Computed values

At the HISS level, a Zr_{Sc} center in Sc₂Si₃ in Fdd2 (on 1 of 12 sublattice sites) shows an electronic density of states near the Fermi level (within about 0.4 eV) of 0.261 states/eV per atom.